Computed values

compound, space group, system, theory, remark, smallest-magnitude principal value of the ¹⁷⁷Hf hyperfine tensor [MHz], ¹⁷⁷Hf A-tensor eigenvalue of intermediate magnitude [MHz], largest-magnitude principal value of the ¹⁷⁷Hf hyperfine tensor [MHz]
HfO2, Pca21, "La on Hf's site, charge 0, spin 1/2, about C1 symmetry, nucleus: Hf with 7 O at 2.02 to 2.25 Å, 2.1 Å from the atom with the most spin, mean of 2 alike", DFT-HSE06, "a lower, rearranged state exists; the electron may be partly the host's own; the isotropic part lacks core polarization", -23.0, -24.5, -26.6